Computed values

According to DFT-PBEsol, CoOF [P41212, #92] (↑↑↓↓ spin order) has an average nearest-neighbor distance of 1.836 angstrom.